Calculations on Cd2Zn2S3Se in Pm with DFT-PBEsol yield a polycrystalline shear modulus in the Voigt-Reuss-Hill approximation of 22.61 GPa, a Hill Young's modulus EH of 60.81 GPa and a Poisson's ratio (Voigt–Reuss–Hill average) of 0.345. Calculations on ordered Cd0.5Zn0.5Cl2 in C2/m with PET-OMAD-S+D3(BJ) (machine-learned potential) yield a polycrystalline shear modulus in the Voigt-Reuss-Hill approximation of 13.78 GPa and a Hill Young's modulus EH of 35.56 GPa. With PET-OMat-S+D3(BJ) (machine-learned potential), we obtain for Bi4SbAs3Se6Te6 in Pm a polycrystalline shear modulus in the Voigt-Reuss-Hill approximation of 20.57 GPa, a Hill Young's modulus EH of 52.49 GPa, a largest normal-mode wavenumber at the simulation cell's Brillouin-zone center of 210.6 1/cm and an energy of mixing ΔE_mix (reference states: Bi2Sb2Se3Te3 and Bi2As2Se3Te3, both in space group Cm) of 2.273 meV/atom. Calculations on HfTiBN in R3m with PET-OMat-S (machine-learned potential) yield a polycrystalline shear modulus in the Voigt-Reuss-Hill approximation of 116.5 GPa, a Hill Young's modulus EH of 294.9 GPa, a stiffness matrix element C11 of 338.0 GPa, a stiffness matrix element C12 of 150.3 GPa, a stiffness matrix element C13 of 134.0 GPa and a stiffness matrix element C33 of 372.3 GPa. With PET-OMAD-S (machine-learned potential), we obtain for Zn4Te2SSe in Amm2 a polycrystalline shear modulus in the Voigt-Reuss-Hill approximation of 26.48 GPa, a Hill Young's modulus EH of 68.73 GPa, a largest normal-mode wavenumber at the simulation cell's Brillouin-zone center of 269.1 1/cm, an energy of mixing ΔE_mix (reference states: Zn4S3Se and Zn4Te3Se, both in space group Amm2) of 28.63 meV/atom, a Poisson's ratio (Voigt–Reuss–Hill average) of 0.298 and a polycrystalline P-wave velocity of 4.138 km/s. With PET-OMAD-S+D3(BJ) (machine-learned potential), we obtain for Hg3Zn3TeS2Se3 in P31m a polycrystalline shear modulus in the Voigt-Reuss-Hill approximation of 19.05 GPa, a Hill Young's modulus EH of 51.74 GPa, a largest normal-mode wavenumber at the simulation cell's Brillouin-zone center of 312.5 1/cm, an energy of mixing ΔE_mix (reference states: HgZnSSe and HgZnTeSe, both in space group P3m1) of -2.510 meV/atom, a Poisson's ratio (Voigt–Reuss–Hill average) of 0.358 and a polycrystalline P-wave velocity of 3.514 km/s. Calculations on Na3SbSe2S2 in Fmm2 with PET-OMat-S (machine-learned potential) yield a polycrystalline shear modulus in the Voigt-Reuss-Hill approximation of 8.75 GPa, a Hill Young's modulus EH of 22.37 GPa, a largest normal-mode wavenumber at the simulation cell's Brillouin-zone center of 364.0 1/cm, a Poisson's ratio (Voigt–Reuss–Hill average) of 0.278, a polycrystalline P-wave velocity of 2.931 km/s and an aggregate shear-wave velocity VS of 1.624 km/s. With MACE-MPA-0 (machine-learned potential), we obtain for Ba4Al2TaNbO12 in I4/mmm a polycrystalline shear modulus in the Voigt-Reuss-Hill approximation of 94.16 GPa, a Hill Young's modulus EH of 232.4 GPa, a largest normal-mode wavenumber at the simulation cell's Brillouin-zone center of 844.3 1/cm and an energy of mixing ΔE_mix (reference states: Ba2AlTaO6 and Ba2AlNbO6, both in space group P4/mmm) of 0.316 meV/atom. Calculations on SnGeSi2O8 in Immm with MACE-MPA-0 (machine-learned potential) yield a polycrystalline shear modulus in the Voigt-Reuss-Hill approximation of 138.5 GPa, a Hill Young's modulus EH of 346.8 GPa, a largest normal-mode wavenumber at the simulation cell's Brillouin-zone center of 873.6 1/cm and an energy of mixing ΔE_mix (reference states: GeSiO4 and SnSiO4, both in space group Cmmm) of 24.78 meV/atom. Calculations on ordered GaAs0.25P0.75 in P-43m with GFN1-xTB (tight binding) yield a polycrystalline shear modulus in the Voigt-Reuss-Hill approximation of 34.62 GPa, a Hill Young's modulus EH of 88.45 GPa, an energy of mixing ΔE_mix (reference states: GaP and GaAs, both in space group F-43m) of -15.86 meV/atom, a Poisson's ratio (Voigt–Reuss–Hill average) of 0.278, an empirically estimated Vickers hardness of 5.227 GPa and a polycrystalline P-wave velocity of 5.260 km/s. Calculations on HfSnS4 in Imma with PET-OMAD-S (machine-learned potential) yield a polycrystalline shear modulus in the Voigt-Reuss-Hill approximation of 29.09 GPa, a Hill Young's modulus EH of 71.35 GPa, a Poisson's ratio (Voigt–Reuss–Hill average) of 0.226, a polycrystalline P-wave velocity of 3.978 km/s, an aggregate shear-wave velocity VS of 2.366 km/s and an elastic-constant Debye temperature TD of 275.6 K. Calculations on ScInN2 in Pmm2 with DFT-PBEsol yield a polycrystalline shear modulus in the Voigt-Reuss-Hill approximation of 115.8 GPa, a Hill Young's modulus EH of 289.7 GPa, a Poisson's ratio (Voigt–Reuss–Hill average) of 0.251, a polycrystalline P-wave velocity of 7.296 km/s, an aggregate shear-wave velocity VS of 4.205 km/s and an elastic-constant Debye temperature TD of 608.7 K. With GFN1-xTB (tight binding), we obtain for InGa2As3 in I-4m2 a polycrystalline shear modulus in the Voigt-Reuss-Hill approximation of 23.22 GPa, a Hill Young's modulus EH of 61.79 GPa, a stiffness matrix element C11 of 97.66 GPa, a stiffness matrix element C12 of 35.17 GPa, a stiffness matrix element C13 of 49.69 GPa and a stiffness matrix element C33 of 83.02 GPa. Calculations on MgCd2In2SiO8 in Cm with SevenNet-0 (machine-learned potential) yield a polycrystalline shear modulus in the Voigt-Reuss-Hill approximation of 37.77 GPa, a Hill Young's modulus EH of 103.0 GPa, a largest normal-mode wavenumber at the simulation cell's Brillouin-zone center of 815.9 1/cm, a Poisson's ratio (Voigt–Reuss–Hill average) of 0.363, a polycrystalline P-wave velocity of 5.540 km/s and an aggregate shear-wave velocity VS of 2.569 km/s. With PET-MAD-S 1.6+D3(BJ) (machine-learned potential), we obtain for BiSb3Se3Te3 in Cm a polycrystalline shear modulus in the Voigt-Reuss-Hill approximation of 17.89 GPa and a Hill Young's modulus EH of 45.22 GPa. With PET-MAD-S 1.6 (machine-learned potential), we obtain for ordered Ta0.25Nb0.75N in Imm2 a polycrystalline shear modulus in the Voigt-Reuss-Hill approximation of 178.0 GPa and a Hill Young's modulus EH of 427.7 GPa. Calculations on CdGa2S4 in Ama2 with PET-MAD-S 1.6 (machine-learned potential) yield a polycrystalline shear modulus in the Voigt-Reuss-Hill approximation of 20.70 GPa, a Hill Young's modulus EH of 53.46 GPa, a largest normal-mode wavenumber at the simulation cell's Brillouin-zone center of 384.2 1/cm, a Poisson's ratio (Voigt–Reuss–Hill average) of 0.291, a polycrystalline P-wave velocity of 4.233 km/s and an aggregate shear-wave velocity VS of 2.296 km/s. With DFT-PBEsol, we obtain for ordered Cd0.5Zn0.5O in Cmmm (remark: doubtful) a polycrystalline shear modulus in the Voigt-Reuss-Hill approximation of 20.99 GPa, a Hill Young's modulus EH of 59.29 GPa, a Poisson's ratio (Voigt–Reuss–Hill average) of 0.412, a polycrystalline P-wave velocity of 4.829 km/s, an aggregate shear-wave velocity VS of 1.866 km/s and an elastic-constant Debye temperature TD of 258.6 K. Calculations on Li5CdAg6Sn4 in Fmm2 with PET-MAD-S 1.6 (machine-learned potential) yield a polycrystalline shear modulus in the Voigt-Reuss-Hill approximation of 20.12 GPa, a Hill Young's modulus EH of 53.69 GPa and a largest normal-mode wavenumber at the simulation cell's Brillouin-zone center of 333.2 1/cm. Calculations on Co2TiSnO6 in R3 with MACE-MPA-0 (machine-learned potential) yield a polycrystalline shear modulus in the Voigt-Reuss-Hill approximation of 59.17 GPa, a Hill Young's modulus EH of 158.5 GPa, a largest normal-mode wavenumber at the simulation cell's Brillouin-zone center of 632.4 1/cm, an energy of mixing ΔE_mix (reference states: CoTiO3 and CoSnO3, both in space group R-3) of 27.33 meV/atom, a Poisson's ratio (Voigt–Reuss–Hill average) of 0.339 and a polycrystalline P-wave velocity of 6.581 km/s. With rigid-ion Morse (force field), we obtain for BaCaZr2O6 in Fm-3m a polycrystalline shear modulus in the Voigt-Reuss-Hill approximation of 102.1 GPa, a Hill Young's modulus EH of 258.2 GPa, a largest normal-mode wavenumber at the simulation cell's Brillouin-zone center of 977.1 1/cm, a Poisson's ratio (Voigt–Reuss–Hill average) of 0.264, a polycrystalline P-wave velocity of 7.793 km/s and an aggregate shear-wave velocity VS of 4.410 km/s. With PBE+D3(BJ), we obtain for SnPtS2Se2 in Pm a polycrystalline shear modulus in the Voigt-Reuss-Hill approximation of 28.48 GPa, a Hill Young's modulus EH of 70.74 GPa and a Poisson's ratio (Voigt–Reuss–Hill average) of 0.242. Calculations on Ge with PET-MAD-S 1.6 (machine-learned potential) yield a polycrystalline shear modulus in the Voigt-Reuss-Hill approximation of 35.93 GPa, a Hill Young's modulus EH of 89.86 GPa, a stiffness matrix element C11 of 95.33 GPa, a stiffness matrix element C12 of 42.37 GPa, a stiffness matrix element C44 of 44.07 GPa and a Poisson's ratio (Voigt–Reuss–Hill average) of 0.251. In the lab, it shows a shear modulus of 55.7 GPa (isotropic average), a Young's modulus of 132 GPa, a C11 of 128.35 GPa (single crystal, 298 K), a C12 of 48.3 GPa (single crystal, 298 K, adiabatic), a C44 of 67 GPa (cubic, single crystal, 298 K, adiabatic) and a Poisson's ratio of 0.278 (close to -s12/s11, cube-axis value). Calculations on Si6Ge3CSn2 in P1 with DFT-PBEsol yield a polycrystalline shear modulus in the Voigt-Reuss-Hill approximation of 48.62 GPa, a Hill Young's modulus EH of 121.7 GPa, a largest normal-mode wavenumber at the simulation cell's Brillouin-zone center of 659.0 1/cm and an energy of mixing ΔE_mix (reference states: Si3Ge2Sn and Si3C2Sn, both in space group Cm) of 42.73 meV/atom.